Compound & Space group & System & Theory & Result \\
\hline
NiAuCu$_2$Sn$_8$ & I4/mmm & - & DFT-HSE06 & near-Fermi-level density of states (DOS, window half-width ≈ 0.4 eV) 0.364 states/eV per atom \\
ZrTaSe$_4$ & C2/m & - & rVV10 & near-Fermi-level density of states (DOS, window half-width ≈ 0.4 eV) 0.403 states/eV per atom; Γ-point frequency of the computational cell's topmost phonon branch 264.4 cm⁻¹ \\
Rh2PdAuNi4Ge4 & I4mm & +1.6% biaxial strain in the (001) plane & DFT-PBEsol & near-Fermi-level density of states (DOS, window half-width ≈ 0.4 eV) 0.341 states/eV per atom; E$_{strained}$ − E$_{unstrained}$ 5.592 meV/atom; average in-plane stress (tensile positive) 4.042 GPa \\
Mn$_4$Rh$_4$Bi$_3$Sb & P$\bar{4}$3m & - & DFT-r2SCAN & near-Fermi-level density of states (DOS, window half-width ≈ 0.4 eV) 0.625 states/eV per atom; near-E$_F$ spin polarization 0.87 %; Γ-point frequency of the computational cell's topmost phonon branch 192.0 cm⁻¹; maximum local spin moment 4.199 μ_B; alloy formation enthalpy from the F$\bar{4}$3m parent compounds MnRhSb and MnRhBi 0.345 meV/atom \\
AlAu & P$\bar{3}$m1 & superlattice with 2/2 periodicity & SCAN+rVV10 & near-Fermi-level density of states (DOS, window half-width ≈ 0.4 eV) 0.329 states/eV per atom \\
TiVMoSnS$_8$ & P2/m & - & r²SCAN+D3(BJ) & near-Fermi-level density of states (DOS, window half-width ≈ 0.4 eV) 0.400 states/eV per atom; near-E$_F$ spin polarization 66.07 %; Γ-point frequency of the computational cell's topmost phonon branch 368.4 cm⁻¹; maximum local spin moment 1.283 μ_B \\
MgTa$_3$B$_8$ & P6/mmm & - & DFT-r2SCAN & near-Fermi-level density of states (DOS, window half-width ≈ 0.4 eV) 0.227 states/eV per atom \\
Mg$_8$Cu$_2$AlZn & P422 & under uniaxial strain of +1% in the [001] direction & MS-PBEl & near-Fermi-level density of states (DOS, window half-width ≈ 0.4 eV) 0.364 states/eV per atom; E$_{strained}$ − E$_{unstrained}$ 0.355 meV/atom; tension-positive uniaxial stress 0.851 GPa \\